Calculated properties

hcp iridium was studied in RPBE, where its near-Fermi-level density of states (DOS, window half-width ≈ 0.2 eV) equals 1.261 states/eV per atom and its Fermi velocity averaged over the Fermi surface equals 5.150 10⁵ m/s. Within DFT (PBEsol), SnBaO2S (No. 123) (remark: doubtful) is found to have a near-Fermi-level density of states (DOS, window half-width ≈ 0.2 eV) of 0.103 states/eV per atom. Al2CuIr (No. 123) (under 8 GPa pressure) was studied in DFT (PBE), where its near-Fermi-level density of states (DOS, window half-width ≈ 0.2 eV) equals 0.264 states/eV per atom and its Fermi velocity averaged over the Fermi surface equals 7.160 10⁵ m/s. Within DFT (PBE), BiTe3 (No. 160) is found to have a near-Fermi-level density of states (DOS, window half-width ≈ 0.2 eV) of 0.688 states/eV per atom and a Fermi velocity averaged over the Fermi surface of 7.118 10⁵ m/s. IrPt3GeSi3 (No. 6) (under 16 GPa pressure) was studied in TPSS, where its near-Fermi-level density of states (DOS, window half-width ≈ 0.2 eV) equals 0.210 states/eV per atom. silicon carbide (SiC) (No. 44) was studied in revPBE, where its near-Fermi-level density of states (DOS, window half-width ≈ 0.2 eV) equals 0.252 states/eV per atom. Within WC, ZnPbTe2 (No. 166) (constrained to the CdZnTe2 lattice) is found to have a near-Fermi-level density of states (DOS, window half-width ≈ 0.2 eV) of 0.230 states/eV per atom and a Fermi velocity averaged over the Fermi surface of 6.559 10⁵ m/s. Mo2Zr4ON (No. 164) was studied in DFT (PBE), where its near-Fermi-level density of states (DOS, window half-width ≈ 0.2 eV) equals 0.878 states/eV per atom. RuIrCo (Imm2) was studied in DFT (PBE), where its near-Fermi-level density of states (DOS, window half-width ≈ 0.2 eV) equals 1.141 states/eV per atom, its Fermi velocity averaged over the Fermi surface equals 3.810 10⁵ m/s, its spin polarization near the Fermi level equals -19.42 % and its highest spin magnetic moment among all atomic sites equals 0.949 μB. Ti2P4Te (No. 187) was studied in r2SCAN meta-GGA, where its near-Fermi-level density of states (DOS, window half-width ≈ 0.2 eV) equals 0.452 states/eV per atom. Within DFT (PBEsol), Ti2HfN3 (No. 164) ((11-20)-plane biaxial strain: -1.6%) (remark: doubtful: the k-mesh, or the interpolation on it, may be too coarse) is found to have a near-Fermi-level density of states (DOS, window half-width ≈ 0.2 eV) of 0.343 states/eV per atom. Within DFT (PBEsol), Ru2Co5Ni (P4/mmm) (on the lattice of Fe2Co5Ni) is found to have a near-Fermi-level density of states (DOS, window half-width ≈ 0.2 eV) of 1.368 states/eV per atom, a spin polarization near the Fermi level of -16.91 % and a highest spin magnetic moment among all atomic sites of 1.501 μB. Al2In3NSb4 (No. 160) (constrained to the In3Al2NAs4 lattice) was studied in DFT (PBEsol) (remark: doubtful), where its near-Fermi-level density of states (DOS, window half-width ≈ 0.2 eV) equals 0.127 states/eV per atom. Within DFT-LDA, AlZn (No. 166) ((0001)-plane biaxial strain: +2%) is found to have a near-Fermi-level density of states (DOS, window half-width ≈ 0.2 eV) of 0.295 states/eV per atom and a Fermi velocity averaged over the Fermi surface of 14.40 10⁵ m/s. CdNi2Ru (No. 225) was studied in MS2, where its near-Fermi-level density of states (DOS, window half-width ≈ 0.2 eV) equals 0.856 states/eV per atom, its Fermi velocity averaged over the Fermi surface equals 2.583 10⁵ m/s, its spin polarization near the Fermi level equals -29.88 % and its highest spin magnetic moment among all atomic sites equals 1.341 μB. Within DFT (PBE), PdFeZrSi2 (No. 119) is found to have a near-Fermi-level density of states (DOS, window half-width ≈ 0.2 eV) of 0.550 states/eV per atom.